DFT results

* Co3Ag2 (P3m1), Ni substituting for Co (site 5 of 6), 5.56% Ni: r²SCAN density of states within about 0.4 eV of the Fermi level 0.688 states/eV per atom, spin polarisation near the Fermi level -62.27 %, net spin moment of the cell 32.53 μB, largest spin moment on one atom 2.045 μB
* TcV(110) slab (No. 221), 10.6 Å thin film: r²SCAN mean distance to the nearest neighbour 2.537 Å, distance between the film's outermost nuclei 8.329 Å, shortest distance between two atoms 2.506 Å
* Li2SnF6 (P42/mnm), (001) surface, 18.4 Å film: LAK (remark: doubtful: it includes the strain energy of another functional's geometry) surface energy 0.4 J/m²
* InAl5P4Sb2 (P3m1), Ge substituting for Sb (next to 1 Al and 3 In), 1 in 6: MS-B86bl density of states within about 0.4 eV of the Fermi level 0.059 states/eV per atom
* CsMg2Cd2As3 (Pmmm), Ag substituting for Cd, 1 in 8: r²SCAN substitution energy 1.0 eV
* GaIn$_3$TeSe$_3$ (No. 8), Bi$_{Te}$ (next to 3 In), 1 in every 6 substituted: r²SCAN+D3(BJ) lattice constant a 6.952 Å, lattice constant b 4.014 Å, lattice constant c 34.18 Å, mean distance from the doped site to its 3 nearest neighbours 2.880 Å, change in volume per atom -0.150 %
* BiSb5Se2Te7 (P3m1), P substituting for Se (3-fold site), 1 in 6: r²SCAN+D3(BJ) lattice constant a 4.229 Å, lattice constant c 30.24 Å, mean distance from the doped site to its 3 nearest neighbours 2.657 Å, change in volume per atom -1.905 %
* W$_3$TaS$_2$Se$_6$ (No. 6), neutral Se$_{W}$ (site 2 of 3), 24-atom cell, μ$_i$ = μ$_i$(pure element): OFR2 (remark: doubtful: it includes the strain energy of another functional's geometry) formation energy 3.7 eV
* theta-Ga$_2$Cu (No. 123), Ni$_{Cu}$, 1 in every 8 substituted: r²SCAN (remark: doubtful) substitution energy -0.7 eV
* Al$_2$NiO$_4$ (No. 141), Fe$_{Al}$, 1 in every 8 substituted: GGA-PBEsol substitution energy 4.2 eV
* VCo(110) slab (No. 221), 8.1 Å thin film: GGA-PBEsol density of states within about 0.2 eV of the Fermi level 1.102 states/eV per atom, spin polarisation near the Fermi level 34.88 %, largest spin moment on one atom 1.208 μB
* CdFr$_2$Se$_2$ (No. 72), neutral V$_{Se}$, 30-atom cell, μ$_i$ = μ$_i$(pure element): GGA-PBEsol formation energy 2.6 eV